{"compound": "PdSe", "space_group": "P42/mmc", "system": "(101) surface, 12.7 Å film", "method": "HSE06 hybrid DFT", "remark": "doubtful", "calculated minimum direct band gap [eV]": 0.964}
{"compound": "Ni₆PdFe₂", "system": "(001) slab, about 7 Å thick (on the ordered crystal's own axes)", "method": "HSE06 hybrid DFT", "remark": "doubtful: the cells may be in different spin or electronic states, so their differences needn't come from the stated change", "work function Φ [eV]": 3.93}
{"compound": "Sn₃CaS₄", "space_group": "Cmmm", "system": "As_{S} (next to 2 Ca and 4 Sn), 1 in 16", "method": "r2SCAN meta-GGA", "remark": "doubtful: the cells may differ in a second way, such as a distortion that only some of them made, so their differences needn't come from the stated change", "ΔE_sub [eV]": 1.29}
{"compound": "Nb₄LiO₆", "space_group": "Pmmm", "system": "Va_{Nb}⁰ (site 1 of 3), 33-atom cell, from the pure elements", "method": "HSE06 hybrid DFT", "remark": "doubtful: it includes the strain energy of another functional's geometry", "ΔEf [eV]": 3.20}